DFT results

## Zn2NaRbSe3 (C2/m, no. 12), spin-unpolarized
r2SCAN results
formation enthalpy: -1.04 eV atom⁻¹

## VFeLa2O6 (C2/m, no. 12), start: HSE06
spin-polarised G0W0 from HSE06 (with r²SCAN+U's spin-orbit coupling added) results
QP band gap E_g (G0W0/HSE06, with SOC): 0.84 eV
conduction band edge spin splitting (HSE06+G0W0 with SOC): 0.73 eV
onset of unoccupied d states measured from E_C (G0W0+SOC, HSE06 starting point): 0.00 eV

## Al2Ni4MnMg (I4/mmm, no. 139)
r2SCAN results
maximum magnetic moment on an individual atom: 3.66 Bohr magnetons
magnetisation μ_0M: 0.62 T
absolute spin polarisation at the Fermi level: 36 %
magnetic energy difference ΔE = E_other − E_FM (lowest-energy other order): 13.9 meV per magnetic atom

## MoZr3N6 (Cmc21, no. 36)
r2SCAN results
cell volume per atom: 12.4 Å³/atom

## Y2TiSnO6 (P21/m)
r²SCAN+rVV10 results
formation enthalpy: -3.24 eV atom⁻¹

## BiVSiO6 (P21/c)
r²SCAN+rVV10 results
cell volume per atom: 14.1 Å³/atom

## FeRhIn6 (Pmn21), (101) surface
r2SCAN results
surface energy per unit area: 0.83 J/m^2

## CrSI (Pmmn)
HSE06 results
calculated band gap: 1.36 eV

## GaInMgO4 (R3m, no. 160)
r2SCAN results
mass per unit volume: 5.58 g/cm3
energy above the convex hull of competing phases: 30 meV per atom
atomisation energy per atom: 4.87 eV atom⁻¹

## Ni11S24 (P2/m)
PBEsol results
mass per unit volume: 4.56 g/cm3
electronic density of states at the Fermi level N(E_F): 0.72 per eV per atom

## CrZrMg2 (P4/nmm, no. 129)
r2SCAN results
formation enthalpy: 0.01 eV atom⁻¹

## Sm2NiGeRu2O12 (P312, no. 149)
r²SCAN+rVV10 results
remark: 4f moments left out
maximum magnetic moment on an individual atom: 1.55 Bohr magnetons
magnetisation μ_0M: 0.00 T
magnetic energy difference ΔE = E_other − E_FM (lowest-energy other order): -16.1 meV per magnetic atom